Simulation summary

Within our DFT code (PBEsol), HfO2: monoclinic HfO2 with 1 Ag, 2 N and 1 H added, and 3 O removed, structure add70f is found to have an energy from the start of 0.29 eV.
Within r2SCAN+rVV10, KC2 (P63/mmc) is found to have a volume of 23.6 Å³ per atom.
Within r²SCAN, KAuH2 (P4/mmm, #123) is found to have a magnetic moment of 0.00 μB per atom.
Ba3Sc2O5S (P4/mmm) was studied in r²SCAN, where its volume equals 17.9 Å³ per atom.
The (001) surface of AcInSi (Imma) was studied in r²SCAN, where its work function equals 4.38 eV.
B4AsP3 (P3m1, #156) was studied in r²SCAN, where its formation energy equals -0.37 eV per atom.
Within GGA-PBE, KAuGe (11-20) (P63/mmc, #194) is found to have a work function of 2.93 eV.
AuOF (P212121, #19) was studied in r2SCAN+D4, where its volume equals 13.8 Å³ per atom.
Within r²SCAN, Ba2IrGa (001) (Pmmn, #59) is found to have a surface energy of 0.30 J/m².
Within r²SCAN, IrZn (310) (Pm-3m, #221) is found to have a work function of 4.59 eV.
LaCo2Ga8 (Pbam) (compare: mixture) was studied in LDA against the same mixture, where its energy in LDA above the mixture of its competing phases equals -13 meV per atom.
31 nm Ge layer doped with 3×10²⁰ cm⁻³ Ga on a substrate doped with 1×10¹⁷ cm⁻³ Sb after annealing at 700 °C for 1.2 s was studied in VASP (PBE), where its active dopant at the surface equals 27.2 10¹⁹ cm⁻³.
ScAlCO (P63mc, #186) was studied in r2SCAN+rVV10, where its magnetic moment equals 0.00 μB per atom.
Within r²SCAN, VCo2Zn (Fm-3m, #225) is found to have a density of 8.34 g/cm³, an energy above competing phases of -59 meV/atom, a cohesive energy of 4.05 eV/atom and a states at Fermi level of 0.35 per eV per atom.
B-doped Si with a dopant concentration of 1.5×10¹⁴/cm³ and +0.5% strain was studied in VASP (PBEsol), where its binding energy equals 33.9 meV, its rms radius equals 3.08 nm and its freeze-out temperature equals 53.5 K.
ordered Cs0.5Li1.5Pt3 (P-31m, #162) was studied in r²SCAN, where its volume equals 19.6 Å³ per atom.